{"formula": "monoclinic Co4PdNi3", "sg": "C2/m", "xc": "EAM (force field)", "bulk modulus [GPa]": 173}
{"formula": "tetragonal Mn3Fe4Pd3Ni4", "sg": "P4mm", "xc": "DFT-r2SCAN", "bulk modulus [GPa]": 156}